DFT results

At the r2SCAN on r2SCAN+rVV10 geometries level, a substrate-free HfO2 film 6 cation layers thick, cut parallel to the (001) plane of the tetragonal P42/nmc crystal (indexed using lattice parameters 3.6, 3.6 and 5.2 Å, applied biaxial strain of -1.5%, nothing adsorbed) (remark: not checked against measurements; it may have no barrier to the lower form; only metastable) shows a surface energy γ (mean of both faces, relative to the equally strained crystal) of 1.45 J/m2, an E_rel (ref. bulk m-phase, P21/c, at zero strain) of 556.6 meV per cation and an absolute vacuum-level difference between the two surfaces of 0.00 eV.